PBEsol predicts that tetragonal CrMoN2 in P4/mmm has a calculated density of 7.870 g/cc, an average distance from each atom to its closest neighbor of 2.089 Å, a unit-cell parameter a of 2.981 Å, a unit-cell edge length c of 4.179 Å and an average distance from the Cr site to its 6 nearest neighbors of 2.102 Å.
r2SCAN+D3(BJ) predicts that orthorhombic SiH3BrClF in Pnma has a calculated density of 2.159 g/cc, an average distance from each atom to its closest neighbor of 1.688 Å, a unit-cell parameter a of 9.612 Å, a unit-cell parameter b of 6.867 Å, a unit-cell edge length c of 7.713 Å and an average distance from the Si site to its 3 nearest neighbors of 1.474 Å.
PBEsol predicts that ZrMoSi2C4 in P3m1 has a calculated density of 4.934 g/cc, an average distance from each atom to its closest neighbor of 1.942 Å, a unit-cell parameter a of 3.207 Å, a unit-cell edge length c of 22.02 Å and an average distance from the Zr site to its 4 nearest neighbors of 2.134 Å.
PBEsol predicts that Ir2Co8CuNi in C2 has a calculated density of 12.08 g/cc, an average distance from each atom to its closest neighbor of 2.474 Å, a unit-cell parameter a of 8.357 Å, a unit-cell parameter b of 7.531 Å, a unit-cell edge length c of 4.344 Å and a lattice angle β of the conventional cell of 100.3 deg.
PBEsol gives Hf3Si2N in P-3m1 a calculated density of 10.58 g/cc, an average distance from each atom to its closest neighbor of 2.458 Å, a unit-cell parameter a of 3.340 Å and an average distance from the Si site to its 6 nearest neighbors of 2.679 Å.
PBEsol gives Ti2NbRu3 in Amm2 a calculated density of 9.213 g/cc, an average distance from each atom to its closest neighbor of 2.532 Å, a unit-cell parameter a of 4.518 Å, a unit-cell parameter b of 3.066 Å, a unit-cell edge length c of 12.80 Å and an average distance from the Ru site to its 12 nearest neighbors of 2.801 Å.
r²SCAN gives orthorhombic BaLa2Hg4 in Immm a calculated density of 9.354 g/cc, an average distance from each atom to its closest neighbor of 3.175 Å, a unit-cell parameter a of 3.976 Å, a unit-cell parameter b of 5.080 Å and an average distance from the La site to its 7 nearest neighbors of 3.300 Å.
r²SCAN predicts that orthorhombic Cu2ZnSiTe4 in Aem2 has a calculated density of 5.659 g/cc, an average distance from each atom to its closest neighbor of 2.545 Å, a unit-cell parameter a of 8.438 Å, a unit-cell parameter b of 8.559 Å, a unit-cell edge length c of 11.88 Å and an average distance from the Si site to its 4 nearest neighbors of 2.591 Å. In experiments on Cu2ZnSiTe4 (tetragonal), the density is 5.795 g/cm³ (from X-ray cell).